First-principles data

Compound; Space group; System; Theory; Result; experiment
trigonal TiMoCN; No. 143; neutral nitrogen vacancy (VN), 36-atom cell, from the pure elements; r²SCAN; defect formation energy 2.12 eV; -
orthorhombic V2O5; No. 59; -; HSE06; "calculated widest gap near the Fermi level 3.401 eV; calculated gap between filled and empty levels 3.401 eV"; band gap = 2.23 eV